First-principles data

Calculations on Ti₃C₂Ga MAX phase with PET-OMAD-S (machine-learned potential) yield a GH of 114.6 GPa, a Young's modulus (Voigt–Reuss–Hill average) of 276.6 GPa, an elastic modulus C11 of 323.3 GPa, an elastic modulus C12 of 91.23 GPa, an elastic modulus C13 of 79.94 GPa and an elastic modulus C33 of 271.7 GPa.
With CHGNet 0.3.0 (machine-learned potential), we obtain for W₈Hg (I4/mmm, tetragonal) (+2.4% [001] uniaxial strain) an atomic volume of 16.5 Å3/atom.
Calculations on anatase TiO2 (I41/amd) (+1% biaxial strain in the (100) plane) with GFN1-xTB (tight binding) yield a strain-induced change in total energy of 0.698 meV atom⁻¹ and a half-trace of the in-plane stress tensor (compression negative) of 1.071 GPa.
Calculations on Ge7C (Pm) with HSE12s (remark: without LO-TO splitting) yield a highest phonon wavenumber at q = 0 (without LO–TO splitting) of 638 cm-1.